Calculated properties

dissociation of adsorbed CH3CH2CH into adsorbed CH3CH2C and H on Ir(211); r²SCAN+rVV10//rev-vdW-DF2 (remark: not checked against measurements); reaction energy at infinite separation of the adsorbed species: -0.70 eV
α-PbO2-type polymorph of TiO2 with 2 substitutional Sc (Ti site) and 1 O vacancy per 8 TiO2 units, lowest arrangement found, stress-free; HSE06 on r²SCAN+rVV10 geometries (remark: the same calculation in r2SCAN+rVV10 missed its lab check; the α-PbO2-type cell is partly reconstructed; these methods wrongly put other TiO2 phases below rutile; the α-PbO2-type cell's phonons weren't tested); ΔE_tot w.r.t. the rutile-type phase: 33.5 meV per formula unit
isolated neutral Al–Ru atom pair, lowest electronic state found, relative to the separate atoms; scalar-relativistic PBE0 (remark: not checked against measurements); two-body interaction energy at 1.1 Å separation: 59.16 eV; two-body interaction energy at 1.2 Å separation: 36.93 eV; two-body interaction energy at 1.3 Å separation: 22.96 eV; two-body interaction energy at 1.4 Å separation: 13.75 eV; two-body interaction energy at 1.5 Å separation: 7.684 eV; two-body interaction energy at 1.6 Å separation: 3.784 eV
O-deficient, Mg-doped monoclinic ZrO2 (P21/c), 3.12% of cation sites holding Mg and 1.56% of O sites empty for charge neutrality, clamped to the polar phase's (001) plane at +3% biaxial strain, in its own lowest orientation, one quasi-random Zr31MgO63 cell; PBEsol (remark: not checked against measurements); theoretical band gap E_g (counting any defect levels): 3.6 eV
P in hcp Ru at the symmetric tilt grain boundary with boundary plane (11-23) and rotation axis [1-100], one solute atom per 0.83 nm²; RPBE (remark: only its sign in r2SCAN was checked against measurements); Rice-Wang strengthening energy per solute atom (positive = strengthening, negative = embrittling), solute left at its as-cleaved site: -1.46 eV
adsorbed O2 on a fluorinated monoclinic HfO2 (-111) surface carrying 18.3 F atoms per nm², coverage 0.76 per nm², intact; rev-vdW-DF2//r²SCAN+rVV10 (remark: not checked against measurements; the surface is metastable, as it has a lower form); adsorption energy (negative if bound): -0.10 eV
ZB GaAs, silicon at an interstitial site; r²SCAN with HSE06 band edges (remark: a lower state may be missing; the guest may have taken a host atom's site); lowest thermodynamically stable charge state: 0.00 e
Mg-doped tetragonal (P42/nmc) Hf0.5Zr0.5O2 with Mg on 3.12% of cation sites and compensating vacancies on 1.56% of O sites, clamped to the polar phase's (001) plane at 0% biaxial strain, in its own lowest orientation, one quasi-random Zr16Hf15MgO63 cell; r²SCAN+rVV10 (remark: not checked against measurements; the cell is held, and may deform if free); ε_∞ (mean): 4.84
CuAl2-type Cr2B, r2SCAN structure; PBEsol + Boltzmann transport with a constant relaxation time (remark: the same calculation in r2SCAN missed its lab check on Hall coefficients for a constant mean free path; the lattice has imaginary phonons at 295 K in one or more functionals; a component's sign depends on the scattering that is assumed; so anisotropic that a polycrystal's value can lie far from the mean); initial slope dρ_H/dB of the ordinary Hall resistivity for B ∥ a at 295 K (negative if electron-like): -1.93 ×10⁻¹⁰ m³/C; R_H (ordinary, B → 0, B ∥ c, T = 295 K, negative if electron-like): -1.93 ×10⁻¹⁰ m³/C; direction-averaged ordinary low-field Hall coefficient R_H at 295 K (negative for electrons): -1.93 ×10⁻¹⁰ m³/C
beta-Si3N4, hydrogen at an interstitial site, charge 0, spin 1/2, about C3h symmetry, nucleus: Si with 4 N at 1.73 to 1.74 Å, 3.96 Å from the atom with the most spin, mean of 6 alike; PBEsol on HSE06 geometries (remark: this charge is never the stable one; the isotropic part lacks core polarization); ²⁹Si isotropic hyperfine coupling constant: 0.39 MHz; axial component b of the ²⁹Si hyperfine tensor (A∥ = a + 2b): -0.21 MHz
clean Co(0001) surface, reaction Ru(EtCp)2 → Ru(EtCp)* + EtCp* (Ru(EtCp)2 = bis(ethylcyclopentadienyl)ruthenium) at a full inhibitor layer of aniline (bound by aniline → C6H6N* + ½ H2; 2.0 per nm²), less one molecule per cell,, 1.47 nm² cell, gas at 10 Pa; transition-state theory on r²SCAN+rVV10 (remark: not checked against measurements; from a constrained structure, not a true saddle; the top may be a constrained point on the way into the layer; with estimated vibrations); base-10 logarithm of the Arrhenius A factor for reaction from the adsorbed precursor state in s⁻¹ at 250 °C: 13.1; log10 of the rate constant from the adsorbed state in s⁻¹ at 250 °C: 6.6
initially clean TiN(100) after O-for-N substitution at 2.8 nm⁻², removal of one surface atom as NO(g), 0.71 nm² cell; r²SCAN+rVV10 (remark: not checked against measurements; an upper bound); E_removal (easiest site found, any ligands from the surface): 10.39 eV
interstitial H in amorphous In-Ga-Zn oxide (In:Ga:Zn = 3:1:1), Fermi level at the conduction band minimum, against ½H2; r²SCAN (remark: a learned potential made the glass; not checked against measurements; some of its traps are shallow in r2SCAN, and may ionise in a larger cell); std. dev. of formation energy over sites, q = -1: 0.34 eV
the gas-phase dissociative electron attachment e⁻ + AcOEt → CH3CHOC(O)CH3 + H⁻, parent molecule: ethyl acetate; PBE0-D3(BJ)//ωB97X-D3(BJ) (remark: not checked against measurements); reaction threshold energy from thermochemistry at 0 K: 3.34 eV
an isolated pair of neutral Nb and Hg atoms, lowest electronic state found, relative to the separate atoms; scalar-relativistic Hartree-Fock (remark: not checked against measurements); two-body interaction energy at 1.4 Å separation: 52.66 eV; two-body interaction energy at 1.5 Å separation: 36.60 eV; two-body interaction energy at 1.6 Å separation: 25.74 eV; two-body interaction energy at 1.8 Å separation: 12.91 eV; two-body interaction energy at 2 Å separation: 6.469 eV; two-body interaction energy at 2.2 Å separation: 3.199 eV
anatase TiO2 with 4 Y for Ti and 2 O vacancies in 8 formula units, lowest arrangement found, stress-free, space group C2/c, the ideal anatase cell's axes a ≤ b; PBEsol on r²SCAN+rVV10 geometries (remark: not checked against measurements; the anatase cell is probably only metastable; the anatase cell is partly reconstructed); average Born effective charge of O along the a axis: -2.39 e; average Z*_bb(O): -2.41 e; mean O Born charge Z* parallel to the c axis: -2.47 e